DFT results

amorphous SiO2 with 4.1 Si-CH3 per nm², band of the symmetric Si-C stretch of CH3 bonded to Si (mixed with the rock of CH3 bonded to Si; motion of the slab's own bonds; one mode per cell), 1.5 nm² surface cell | rev-vdW-DF2 (remark: not checked against measurements; one small patch, and a learned potential made the glass; less sure, as it couples to atoms that were held) | IR intensity per cell from the dynamic dipole normal to the surface 2.5 km/mol
NH2/NH-terminated β-Si3N4(0001) (6.0 NH2 nm⁻², 6.0 NH nm⁻²), band of the scissor of NH2 bonded to Si (3 modes per cell) at the reacting site after the step N-H* + Hf(MeCp)2Me(OMe) → N-Hf(MeCp)2(OMe)* + CH4, 1.5 nm² surface cell | rev-vdW-DF2 (remark: not checked against measurements; the product may have lower forms) | IR intensity per cell from the dynamic dipole normal to the surface 61 km/mol